DFT results

We ran r²SCAN on HfRu/c-BN(001) and found that its interface energy is 2.88 J/m². We ran r²SCAN with hybrid band edges, after melting in r²SCAN on Al₂O₃/GaAs (remark: this method failed its lab check) and found that its electron barrier is 2.508 eV and its hole barrier is 3.51 eV. Experimentally, the interface of GaAs with Al2O3 has a conduction band offset of 2.09 eV (Al2O3's edge is the higher, (100) face, ALD film on S-passivated n-GaAs, XPS and energy loss) and a valence band offset of 3.67 eV (GaAs's edge is the higher, film, HR-XPS core-level). When MgPd(111) (Pm3̄m) on top of InSe(0001) (P6̄m2) is calculated with r²SCAN+rVV10 with HSE06 band edges (remark: this method failed a lab check: a barrier's change between two metals on one substrate), the electron barrier is -0.11 eV and the hole barrier is 1.21 eV. We ran r²SCAN+rVV10 with HSE06 band edges on AlInP₂(112) (P4̄m2) [zincblende (110)] covered by GaAs(110) (F4̄3m), fit 2 (remark: not checked against measurements) and found that its valence offset (film less substrate) is 0.72 eV and its conduction offset (film less substrate) is -0.16 eV. Experimentally, the interface of GaAs with In0.5Al0.5P has a valence band offset of 0.62 eV (GaAs's edge is the higher) and a conduction band offset of 0.31 eV (In0.5Al0.5P's edge is the higher). We ran r²SCAN with HSE06 band edges on Ca₂In/4H-SiC(0001̄) (remark: this method failed its lab check) and found that its electron barrier is 2.58 eV and its hole barrier is 0.56 eV. We ran r²SCAN+rVV10 on Cmcm SrSn(111) on Pnma Ca3SiO(100) (remark: this method failed a lab check: work of separation) and found that its work of separation is 0.80 J/m². We ran r²SCAN with HSE06 band edges on Ni₂In/AlGaAs₂(110) (remark: this method failed its lab check) and found that its electron barrier is 1.05 eV and its hole barrier is 0.69 eV. When a GaSe(0001) (P6̄m2)/CdF₂(111) (Fm3̄m) junction is calculated with r²SCAN+rVV10, the work of separation is 0.48 J/m², the shortest distance across is 3.09 Å and the interface dipole is -0.85 eV. When an Ar(111) (Fm3̄m)/MoS₂(0001) (R3m) junction is calculated with r²SCAN+rVV10, the work of separation is 0.15 J/m², the shortest distance across is 3.68 Å and the interface dipole is -0.09 eV. We ran r²SCAN with HSE06 band edges on TiP/Si(110) (remark: this method failed its lab check) and found that its electron barrier is 0.42 eV and its hole barrier is 0.70 eV. We ran r²SCAN+rVV10 with HSE06 band edges on CaS(100) (Fm3̄m) covered by Cu₂CdGeS₄(010) (Pmn2₁) and found that its valence offset (film less substrate) is 0.58 eV and its conduction offset (film less substrate) is -1.12 eV. We ran r²SCAN+rVV10 on an Au(111) coating on wurtzite-type AlN(112̄0) (remark: this method failed its lab check) and found that its work of separation is 1.44 J/m², its work of adhesion (at most twice the metal's surface energy) is 1.44 J/m² and its contact angle is 80 degrees.